DFT results

- In₂AlP₂As (P3m1, No. 156): GGA-PBE theoretical widest gap in the density of states around E_F 0.467 eV, theoretical energy of the lowest unoccupied state relative to the highest occupied state 0.467 eV
- CsSnBr3 (R-3m): SevenNet-0 (machine-learned potential) mean atomic volume 41.0 Å³ per atom